First-principles data

At the r2SCAN level, CaIrPd (Imma) shows a density of states within about 0.2 eV of the Fermi level of 0.525 states/eV per atom.
According to rev-vdW-DF2, MoTiS<sub>2</sub>Te<sub>2</sub> (P-6m2) has a density of states within about 0.2 eV of the Fermi level of 0.798 states/eV per atom.
At the PBEsol level, CuNiPtFe (I-4m2) (using the FePtPdCu cell parameters) shows a density of states within about 0.2 eV of the Fermi level of 0.511 states/eV per atom, a mean Fermi velocity of 4.513 10⁵ m/s, a spin polarisation near the Fermi level of -44.23 %, a largest spin moment on one atom of 3.071 μB, a magnetocrystalline anisotropy per volume (positive for an easy axis) of 0.602 MJ/m³ and an orbital moment of the most magnetic element of 0.083 μB.
According to MS1, TaB (Fm-3m) (using the TaC cell parameters) has a density of states within about 0.2 eV of the Fermi level of 0.166 states/eV per atom and a mean Fermi velocity of 6.982 10⁵ m/s.
At the WC level, Y4PdAu2Zn (R-3m) shows a density of states within about 0.2 eV of the Fermi level of 0.611 states/eV per atom.
According to rSCAN, AgAuBaGe<sub>2</sub> (I-4m2) has a density of states within about 0.2 eV of the Fermi level of 0.345 states/eV per atom.
At the r2SCAN+rVV10 level, PtSnTiTe<sub>6</sub> (Cm) (-1.2% (010) biaxial strain) shows a density of states within about 0.2 eV of the Fermi level of 0.179 states/eV per atom, an energy relative to the unstrained cell of 1.643 meV/atom and a mean in-plane stress, positive in tension of -0.730 GPa.
At the PBEsol level, Al<sub>3</sub>Ru<sub>7</sub> (C2/m) (at p = 8 GPa) shows a density of states within about 0.2 eV of the Fermi level of 0.745 states/eV per atom.